First-principles data

According to r2SCAN+rVV10, Cu2SiS3(010) (Cmc2_1) has a surface energy per unit area of 0.56 J/m2. At the r²SCAN level, orthorhombic molybdenum(IV) telluride(001) shows a surface energy per unit area of 0.04 J/m2. According to r²SCAN, Ti4BaO6(100) (P4/mmm) has a surface energy per unit area of 1.10 J/m2. At the r²SCAN level, SnRh2Ba2(114) (Immm) shows a surface energy per unit area of 0.58 J/m2. At the r2SCAN+U+rVV10 level, the (10-12) face of Ni-lizardite (1:1 nickel phyllosilicate) (remark: perhaps lowered by a distortion) shows a surface energy per unit area of 1.06 J/m2. According to r²SCAN, the (001) surface of ScAl7N8 (Cm) has a surface energy per unit area of 2.05 J/m2. According to r²SCAN, silver orthomolybdate(310) (Fd-3m) has a surface energy per unit area of 0.47 J/m2. According to r²SCAN, La6Ge3N2(101) (I4/mmm) has a surface energy per unit area of 0.75 J/m2. According to r²SCAN, the (010) surface of NaLuCl4 (Pbcn) has a surface energy per unit area of 0.18 J/m2. At the r²SCAN level, the (10-11) surface of Ba3SrNb2O9 (P-3m1) (remark: perhaps lowered by a distortion) shows a surface energy per unit area of 0.80 J/m2. According to r²SCAN, the (201) surface of Ag5Au2Al (Pbam) has a surface energy per unit area of 0.93 J/m2. At the r²SCAN level, CdMg5S6(10-10) (P31m) shows a surface energy per unit area of 0.60 J/m2. At the r²SCAN level, the (100) surface of Mg2AsN3 (Cmc21) shows a surface energy per unit area of 1.49 J/m2. At the r²SCAN level, Sc3PN(023) (Cmcm) shows a surface energy per unit area of 1.50 J/m2. At the r²SCAN level, the (110) surface of AgO (P21/c) shows a surface energy per unit area of 0.98 J/m2. At the r2SCAN+rVV10 level, CaCs2F4(001) (I4/mmm) shows a surface energy per unit area of 0.24 J/m2. According to r²SCAN, the (100) surface of Cu6TaO8 (I422) has a surface energy per unit area of 0.53 J/m2. According to r2SCAN+rVV10, Ga2CdSe2S2(11-1) (C2) has a surface energy per unit area of 0.64 J/m2. At the r²SCAN level, Cu18CaSr17P18(20-21) (P-3m1) shows a surface energy per unit area of 0.98 J/m2. At the r²SCAN level, the (10-11) surface of Zr3O2 (R-3c) shows a surface energy per unit area of 1.77 J/m2. At the r2SCAN+rVV10 level, the (10-11) surface of Pt3Te8 (R-3) shows a surface energy per unit area of 0.53 J/m2. According to r²SCAN, dicalcium stannate(001) (Pbca) has a surface energy per unit area of 0.97 J/m2. At the r²SCAN level, Ni7Hf2(011) (C2/m) (nonmagnetic calculation) shows a surface energy per unit area of 2.59 J/m2. According to r²SCAN, SnGe4O9(100) (C2) has a surface energy per unit area of 0.84 J/m2. At the r2SCAN+rVV10 level, Mg17Ba2(11-23) (R-3m) shows a surface energy per unit area of 0.81 J/m2. According to r²SCAN, the (0001) surface of Ca3AlN3 (P63/m) has a surface energy per unit area of 0.67 J/m2. At the r2SCAN+U level, MnSnB2O6(10-17) (R-3) shows a surface energy per unit area of 1.01 J/m2. According to LDA, orthorhombic iridium monosilicide(010) has a surface energy per unit area of 2.26 J/m2. At the r²SCAN level, the (30-31) surface of Cu3Sn (P63/mmc) shows a surface energy per unit area of 1.08 J/m2. At the r2SCAN+rVV10 level, Ac4PbTe3(001) (I4/mmm) shows a surface energy per unit area of 0.62 J/m2. At the r²SCAN level, AlMoHf(101) (Cmcm) shows a surface energy per unit area of 2.31 J/m2. At the r²SCAN level, titanium(IV) oxide-II(111) (Pbcn) shows a surface energy per unit area of 1.05 J/m2. When TiO2 (rutile, P42/mnm) is measured, the mean surface energy is 2.2 J/m² (anhydrous surface).